First-principles data

ZnHfO3 (R3c) / DFT (PBE) (remark: doubtful: it includes the strain energy of another functional's geometry) / formation energy: -2.6 eV/atom
Ta3C2Si (No. 194) / SevenNet-l3i5 (machine-learned potential) / volume: 13 Å³/atom